DFT results

crystal & space group & functional & result \\
\hline
Na3NO4 & R3c & DFT-PBEsol & formation energy -1.09 eV atom⁻¹ \\
fourfold vacancy beside Nb and Mg in Y2O3 at Δμ(O) = −2 eV & - & VASP (PBEsol, Makov-Payne) & thermal depth of the first trapped electron 2.11 eV; defect relaxation energy for the first captured electron 1.02 eV; effective correlation energy U 0.530 eV; binding energy E_b 0.848 eV \\